Simulation summary

Mg solute atom in the Σ7 (321)/[-111] symmetric tilt GB in face-centred cubic Cu, one solute atom per 0.96 nm²; RPBE (remark: the same calculation in r2SCAN missed its lab check); E_seg,min (from a bulk Cu substitutional site, negative if bound) -0.57 eV